{"formula": "rhombohedral silver monochloride", "sg": "R3m, no. 160", "case": "Cl-site Se (SeCl) (site 2 of 4), 1/16 substitution", "xc": "N12", "remark": "doubtful: the moment doesn't fit the electron count, so bands are partly filled on this k-mesh", "net spin moment of the cell [μB]": 0.778, "largest spin moment on one atom [μB]": 0.226}
{"formula": "trigonal RhKSe2 (10-10)", "sg": "P-3m1, no. 164", "case": "t_film = 6.6 Å", "xc": "optB88-vdW", "electron affinity [eV]": 4.08}
{"formula": "trigonal Sn2NiAuPd", "sg": "P3m1, no. 156", "case": "Sn-site Sb (SbSn) (next to 3 Ni and 3 Pd), 1/12 substitution", "xc": "HSE06 hybrid DFT", "density of states within about 0.4 eV of the Fermi level [states/eV per atom]": 0.271}
{"formula": "monoclinic SnGe4Si (010)", "sg": "Cm, no. 8", "case": "slab thickness 8.2 Å, H-passivated", "xc": "r2SCAN meta-GGA", "ionization potential [eV]": 4.60}
{"formula": "monoclinic palladous sulfate", "sg": "C2/c, no. 15", "case": "O-site As (AsO) (site 2 of 2), 1/32 substitution", "xc": "WC", "net spin moment of the cell [μB]": 1, "largest spin moment on one atom [μB]": 0.599}
{"formula": "orthorhombic SnSi5", "sg": "Cmc21, no. 36", "case": "Si-site In (InSi) (site 2 of 5), 1/30 substitution", "xc": "r2SCAN meta-GGA", "lattice constant a [Å]": 3.927, "lattice constant b [Å]": 11.22, "lattice constant c [Å]": 13.11, "mean distance from the doped site to its 4 nearest neighbours [Å]": 2.572, "change in volume per atom [%]": 1.581}
{"formula": "orthorhombic AlRu4Ti3", "sg": "Pmmm, no. 47", "xc": "r2SCAN meta-GGA", "formation energy [eV per atom]": -0.86}
{"formula": "hexagonal AlV3C2", "sg": "P63/mmc, no. 194", "case": "C-site B (B_C), 1/16 substitution", "xc": "r²SCAN+rVV10", "density of states within about 0.4 eV of the Fermi level [states/eV per atom]": 0.462}
{"formula": "tetragonal NiRuW2 (100)", "sg": "I4/mmm, no. 139", "case": "t_film = 7.6 Å", "xc": "HSE06 hybrid DFT", "calculated band gap [eV]": 0.00}
{"formula": "orthorhombic Sn2RhLa (100)", "sg": "Cmcm, no. 63", "case": "t_film = 11.3 Å", "xc": "DFT (PBEsol)", "surface energy [J/m²]": 1.16}
{"formula": "hexagonal tantalum(IV) telluride", "sg": "P-6m2, no. 187", "case": "nanosheet, 4-layer-thick film", "xc": "r²SCAN+D3(BJ)", "density of states within about 0.2 eV of the Fermi level [states/eV per atom]": 0.846}
{"formula": "HfPdAu2", "sg": "Pmmn", "xc": "BLYP", "density of states within about 0.2 eV of the Fermi level [states/eV per atom]": 0.402}
{"formula": "GaCoGe", "case": "(110) surface slab, approximately 10 Å thick, indexed in the ordered unit cell, with Ni on the outermost Co sites", "xc": "r2SCAN meta-GGA", "density of states within about 0.2 eV of the Fermi level [states/eV per atom]": 0.594}
{"formula": "trigonal PdLi2I6", "sg": "P-31m, no. 162", "xc": "rev-vdW-DF2", "lowest optical phonon at the zone centre (negative if imaginary) [cm⁻¹]": 40.57}
{"formula": "triclinic Hg3MgSeTe3", "sg": "P1, no. 1", "xc": "r2SCAN meta-GGA", "calculated band gap [eV]": 0.00}
{"formula": "Hf2AlC MAX phase", "sg": "P63/mmc", "case": "(10-10) surface, 14.0 Å film", "xc": "r²SCAN+D3(BJ)", "work function [eV]": 3.87}
{"formula": "cubic Laves phase LaAl2", "sg": "Fd-3m", "case": "Ge substituting for Al, 1 in 16", "xc": "vdW-DF3-opt1", "density of states within about 0.4 eV of the Fermi level [states/eV per atom]": 0.603}
{"formula": "cubic BiAlBa2O6", "sg": "Fm-3m, no. 225", "xc": "HSE06 hybrid DFT", "calculated widest gap near the Fermi level [eV]": 2.665, "calculated gap between filled and empty levels [eV]": 1.102}
{"formula": "monoclinic Nb2Hf2C3 (001)", "sg": "C2/m, no. 12", "case": "t_film = 10.7 Å", "xc": "r²SCAN+SOC", "density of states within about 0.2 eV of the Fermi level [states/eV per atom]": 0.512}
{"formula": "Cu2TeSe3", "sg": "Cc", "case": "(010) surface, 5.7 Å film", "xc": "WC", "remark": "doubtful: it includes the strain energy of another functional's geometry", "surface energy [J/m²]": 0.26}
{"formula": "tetragonal Zn5S2SeTe2 (100)", "sg": "I-4m2, no. 119", "case": "t_film = 6.1 Å", "xc": "DFT (PBEsol)", "ionization potential [eV]": 5.05}
{"formula": "hexagonal Mo5Ge3C", "sg": "P63/mcm, no. 193", "case": "neutral Ge vacancy (VGe), 36-atom supercell", "xc": "r2SCAN meta-GGA", "density of states within about 0.4 eV of the Fermi level [states/eV per atom]": 0.749}
{"formula": "RhTaO4", "sg": "P2/c", "case": "(001) surface, 5.1 Å film", "xc": "r²SCAN+rVV10", "electron affinity [eV]": 5.41}
{"formula": "LiGaPb2O6", "sg": "P-31m", "case": "(10-10) surface, 4.7 Å film", "xc": "DFT (PBEsol)", "surface energy [J/m²]": 1.41}
{"formula": "rhombohedral lead(II) zirconate", "sg": "R3c, no. 161", "experiment": "PbZrO3 (Pbam): bulk modulus = 102 GPa", "xc": "DFT (PBEsol)", "remark": "doubtful: two programs disagree under PBEsol", "bulk modulus [GPa]": 113}
{"formula": "monoclinic Sn2CaRb2Se4 (100)", "sg": "C2/m, no. 12", "case": "t_film = 7.7 Å", "xc": "HSE12s", "calculated band gap [eV]": 2.02}
{"formula": "HfTa5N6", "sg": "P-3m1", "case": "neutral N interstitial, 48-atom cell, from the pure elements", "xc": "r²SCAN+D3(BJ)-ATM", "formation energy [eV]": 2.94}
{"formula": "monoclinic Al4Se5S", "sg": "Cm, no. 8", "xc": "vdW-DF-cx", "remark": "doubtful: it includes the strain energy of another functional's geometry", "formation energy [eV per atom]": -0.91}
{"formula": "palmierite-type Ba3Nb2O8", "sg": "R-3m", "xc": "HSEsol", "calculated band gap [eV]": 6.06}
{"formula": "tetragonal Ni8Ti", "sg": "I4/mmm, no. 139", "xc": "r2SCAN meta-GGA", "formation energy [eV per atom]": -0.18}
{"formula": "V4C3", "sg": "R-3m", "case": "(11-20) surface, 4.3 Å film", "xc": "N12", "density of states within about 0.2 eV of the Fermi level [states/eV per atom]": 0.765}
{"formula": "tetragonal MoCs2OCl5", "sg": "I4mm, no. 107", "case": "O-site N (NO), 1/4 substitution", "xc": "RS-DDH", "calculated gap between filled and empty levels [eV]": 3.221, "net spin moment of the cell [μB]": 3, "largest spin moment on one atom [μB]": 0.509}